First-principles data

formula; theory; remark; result
a-Ge32Si33Te35 (at.%); r2SCAN with HSE06's shift; a learned potential made the glass; optical constant n at 1550 nm 4.176
a-(TiO2)0.718(Ta2O5)0.237(Lu2O3)0.045; DFT-r2SCAN; a learned potential made the glass; static dielectric constant 21.9
amorphous Ti40Nb11Bi8Te41 oxide; r2SCAN+rVV10; a learned potential made the glass; "mass per unit volume 5.048 g/cm³; elastic modulus (E) 64.0 GPa; average cation coordination number 4.91; average bond distance 1.979 angstrom; ΔE_form -2.22 eV atom⁻¹"
amorphous Ta52Ga26Bi22 oxide; r2SCAN+rVV10; a learned potential made the glass; "mass per unit volume 7.343 g/cm³; elastic modulus (E) 74.2 GPa; average cation coordination number 5.32; average bond distance 2.024 angstrom; ΔE_form -2.50 eV atom⁻¹"
a-(ZnO)0.715(SnO2)0.249(Al2O3)0.036; r2SCAN+rVV10; a learned potential made the glass; "mass per unit volume 5.840 g/cm³; elastic modulus (E) 108 GPa; average cation coordination number 4.70; average bond distance 2.006 angstrom; ΔE_form -1.75 eV atom⁻¹"
a-C8H30N29Si33 (mass density 2.342 g cm⁻³); r2SCAN with HSE06's shift; "a learned potential made the glass; this method failed a lab check: refractive index"; optical constant n at 633 nm 1.998
a-(Bi2O3)0.149(GeO2)0.103(TeO2)0.747; r2SCAN with HSE06's shift; a learned potential made the glass; "calculated Eg (Tauc) 3.71 eV; optical constant n at 633 nm 2.217"
a-Si42Te58 (at.%); r2SCAN with HSE06's shift; a learned potential made the glass; optical constant n at 1550 nm 3.008
a-GeO2–TiO2 (78 mol% GeO2, 22 mol% TiO2); r2SCAN+rVV10; a learned potential made the glass; "mass per unit volume 3.634 g/cm³; elastic modulus (E) 50.3 GPa; average cation coordination number 4.26; average bond distance 1.774 angstrom; ΔE_form -2.05 eV atom⁻¹"
a-HfO2–TiO2–ZrO2 (43 mol% HfO2, 37 mol% TiO2, 20 mol% ZrO2); r2SCAN+rVV10; a learned potential made the glass; "mass per unit volume 6.802 g/cm³; elastic modulus (E) 150 GPa; average cation coordination number 6.30; average bond distance 2.062 angstrom; ΔE_form -3.56 eV atom⁻¹"
a-Ge12Sb19Te28Se41 (at.%); r2SCAN+rVV10; a learned potential made the glass; "mass per unit volume 5.098 g/cm³; elastic modulus (E) 17.4 GPa; average coordination number Z 2.51; average bond distance 2.612 angstrom; ΔE_form -0.103 eV atom⁻¹"
a-Ge17Sb22Se24S37 (at.%); r2SCAN+rVV10; a learned potential made the glass; "mass per unit volume 4.063 g/cm³; elastic modulus (E) 18.7 GPa; average coordination number Z 2.58; average bond distance 2.431 angstrom; ΔE_form -0.218 eV atom⁻¹"
a-(HfO2)0.775(Ga2O3)0.156(ZrO2)0.069; r2SCAN+rVV10; a learned potential made the glass; "mass per unit volume 8.195 g/cm³; elastic modulus (E) 128 GPa; average cation coordination number 5.95; average bond distance 2.066 angstrom; ΔE_form -3.30 eV atom⁻¹"
a-C33H38Si29 (mass density 1.849 g cm⁻³); r2SCAN+rVV10; a learned potential made the glass; "elastic modulus (E) 88.2 GPa; average bond distance 1.894 angstrom; ΔE_form 0.00784 eV atom⁻¹; hydrostatic stress (compression positive) -2.3 GPa"
a-TiO2–ZrO2 (68 mol% TiO2, 32 mol% ZrO2); r2SCAN+rVV10; a learned potential made the glass; "mass per unit volume 4.422 g/cm³; elastic modulus (E) 122 GPa; average cation coordination number 5.97; average bond distance 2.013 angstrom; ΔE_form -3.41 eV atom⁻¹"
a-As5Te9Se86 (at.%); r2SCAN with HSE06's shift; a learned potential made the glass; optical constant n at 1550 nm 2.901
a-(SiO2)0.57(CaO)0.24(BaO)0.19; r2SCAN with HSE06's shift; a learned potential made the glass; "calculated Eg (Tauc) 6.40 eV; optical constant n at 633 nm 1.637"
amorphous Ge48Sb18Te21S13; r2SCAN+rVV10; a learned potential made the glass; "mass per unit volume 5.147 g/cm³; elastic modulus (E) 35.4 GPa; average coordination number Z 3.19; average bond distance 2.587 angstrom; ΔE_form 0.0444 eV atom⁻¹"
a-SnO2–In2O3–Ga2O3 (66.7 mol% SnO2, 24.7 mol% In2O3, 8.7 mol% Ga2O3); r2SCAN with HSE06's shift; a learned potential made the glass; optical constant n at 633 nm 2.076
amorphous Co86B9P5; DFT-r2SCAN; a learned potential made the glass; "mass per unit volume 8.470 g/cm³; average coordination number Z 12.3; average bond distance 2.450 angstrom; ΔE_form 0.0353 eV atom⁻¹"
a-Si0.7Ba0.2La0.1O1.36N0.26; r2SCAN with HSE06's shift; a learned potential made the glass; optical constant n at 633 nm 1.718
a-Ge42S58 (at.%); r2SCAN+rVV10; a learned potential made the glass; "mass per unit volume 3.242 g/cm³; elastic modulus (E) 25.8 GPa; average coordination number Z 2.80; average bond distance 2.288 angstrom; ΔE_form -0.231 eV atom⁻¹"
amorphous Ge23Sb23Ga13Se41; r2SCAN+rVV10; a learned potential made the glass; "mass per unit volume 5.128 g/cm³; elastic modulus (E) 33.2 GPa; average coordination number Z 3.12; average bond distance 2.563 angstrom; ΔE_form -0.189 eV atom⁻¹"
a-(In2O3)0.239(Al2O3)0.21(SnO2)0.319(ZnO)0.232; DFT-r2SCAN; a learned potential made the glass; static dielectric constant 13.4
amorphous Ga46Sn44Zn10 oxide; r2SCAN with HSE06's shift; a learned potential made the glass; optical constant n at 633 nm 2.000
a-Si0.86Mg0.14O0.43N0.95; DFT-r2SCAN; a learned potential made the glass; static dielectric constant 8.26
a-Ge10Te77Se13 (at.%); r2SCAN with HSE06's shift; "a learned potential made the glass; this method failed a lab check: Tauc gap, between like materials"; calculated Eg (Tauc) 0.633 eV
amorphous Al60Y26Si14 oxynitride with 32% N; r2SCAN with HSE06's shift; a learned potential made the glass; "calculated Eg (Tauc) 4.73 eV; optical constant n at 633 nm 1.913"
a-H26N31Si43 (mass density 2.495 g cm⁻³); r2SCAN with HSE06's shift; "a learned potential made the glass; this method failed a lab check: refractive index"; optical constant n at 633 nm 2.497
a-(HfO2)0.795(Sc2O3)0.205; r2SCAN with HSE06's shift; a learned potential made the glass; "calculated Eg (Tauc) 5.47 eV; optical constant n at 633 nm 2.088"
amorphous Sb22Ge15Se63; r2SCAN+rVV10; a learned potential made the glass; "mass per unit volume 4.674 g/cm³; elastic modulus (E) 15.4 GPa; average coordination number Z 2.56; average bond distance 2.513 angstrom; ΔE_form -0.204 eV atom⁻¹"
amorphous B67Si33 oxynitride with 50% N; r2SCAN+rVV10; a learned potential made the glass; "mass per unit volume 2.233 g/cm³; elastic modulus (E) 94.3 GPa; average cation coordination number 3.29; average bond distance 1.530 angstrom; ΔE_form -1.74 eV atom⁻¹"